Calculated properties

Crystal, Space group, System, Theory, Remark, Result
tetragonal KAg2As, I41/amd, -, HSE06+D3, -, theoretical direct band gap 0.78 eV; bandgap calculated with spin–orbit coupling (SOC) 0.71 eV; calculated density 4.46 g/cm³; E_compound − E_competing phases 271 meV per atom
(1 1 0)-oriented pyrochlore Sc2Ge2O7 surface, -, -, r²SCAN+rVV10, may be polar, surface energy per unit area 1.94 J/m^2
(0 1 2)-oriented orthorhombic WTc2H surface, Immm, -, r²SCAN+rVV10, -, work function Φ 4.61 eV
Mg2HfRh2Ag, P4/mmm, -, GGA-PBEsol, -, bulk modulus B_0 108 GPa
orthorhombic HfSnS3, Cmc21, -, "HSE06, on the structure from r²SCAN+rVV10", -, HSE06 electronic dielectric constant 8.73
Pb2ZrTiO6, P4mm, -, r²SCAN, -, calculated density 7.82 g/cm³; E_compound − E_competing phases 21 meV per atom; crystal binding energy relative to isolated atoms 5.93 eV/atom
tetragonal Fe3Pd2, I4/mmm, -, r²SCAN, -, ΔH_f -0.10 eV/atom
rhombohedral Zr6NbN7, R-3, -, r²SCAN with the coupling to phonons, -, electronic specific heat coefficient γ calculated with r2SCAN 20.89 mJ/(mol K²)
cubic Mo3Fe2GaN, Fd-3m, -, r²SCAN, -, site magnetic moment (max.) 2.73 μ_B; J_s 0.00 T; unsigned degree of spin polarisation at E_F 0.00 %; ferromagnetic stabilization energy relative to the lowest competing magnetic order -53 meV per magnetic atom
monoclinic HfNbONS2, P21, -, G0W0 with spin-orbit coupling, -, theoretical band gap 2.41 eV
orthorhombic YBC, Cmcm, -, r²SCAN, -, net magnetization 0.00 μB per atom
hexagonal PrAu2Al3, P6/mmm, -, "phonons alone in r²SCAN, at 300 K", -, electron MFP at room temperature from r²SCAN 12.8 nm
Zr2CN, Fd-3m, "wavelength: 633, thickness: 10", GGA-PBEsol, -, smallest eigenvalue of the plasma frequency tensor 6.14 eV; second-highest principal plasma energy divided by the highest 1; optical reflectance for 633 nm light 26 %; plasmonic figure of merit −ε′/ε″ at 633 nm 0.01; lightness L* 53; a* 11
Cs3In10Sb7, Cc, temperature: 300, Boltzmann equation in r²SCAN+rVV10, -, mean fractional phonon linewidth ⟨Γ/ω⟩ at room temperature from vdW-corrected r²SCAN 6.2 %; proportion of κ_lat due to interband phonon tunnelling at room temperature (r2SCAN with vdW interactions) 36 %
cubic NbV3Co4Si4, P-43m, -, HSE, -, theoretical direct band gap 1.77 eV
Zn2GeSiAs4, Pc, -, HSE, -, ΔH_f -0.24 eV/atom